Calculated properties

Compound; System; Method; Remark; net number of W atoms deposited per unit area per cycle at 400 °C [atoms/nm²]
thermal (plasma-free) ALD of W on W(110), W(CH₃)₆ + N₂H₄ chemistry; doses: 10 Pa for 2 s then 100 Pa for 10 s, with 5 s purges; a mean-field microkinetic model on optB88-vdW//rev-vdW-DF2 (worse than guessing on published processes); "this model missed its lab check; the model has no sink for the precursor's carbon, so any that stays limits growth; saturation is unsure, as dense layers rebuild the surface; self-limited growth, with solid WC favoured"; 0.46